Computed values

| Crystal | Space group | Case | Method | Remark | ⁵⁵Mn A-tensor principal component (smallest in magnitude) [MHz] | Principal value of A(⁵⁵Mn) with the second-largest magnitude [MHz] | Largest-magnitude principal value of the ⁵⁵Mn hyperfine tensor [MHz] | Contact hyperfine coupling of manganese-55 arising from core spin polarization [MHz] |
|---|---|---|---|---|---|---|---|---|
| 3C-SiC | F-43m | Mn on Si's site, 3C polytype, charge -1, spin 2, about Cs symmetry, nucleus: Mn with 4 C at 2.01 to 2.02 Å, part of the defect and with the most spin | HSE06 | transition-metal guests' couplings missed their lab check; the orbital term is left out, and may be large | -60.2 | -74.0 | -78.8 | -230 |